Compound & Case & Theory & Remark & Change in vacuum level difference upon doping (initially higher-E_vac face minus initially lower-E_vac face) [eV] \\
\hline
slab model of the tetragonal Hf0.5Zr0.5O2 (101) surface (P42/nmc, free-standing, 6 cation layers) & indexed on a 3.6 × 3.6 × 5.2 Å cell, Hf and Zr in alternate planes, 1×2 cell, bare, doped with 2 La for Hf and 1 O vacancy per 90 Å² cell, dopants in the middle layers & LDA on r2SCAN+rVV10 geometries & not checked against measurements; the doped film is only metastable; its sign can depend on which middle layer the dopants took & 0.00 \\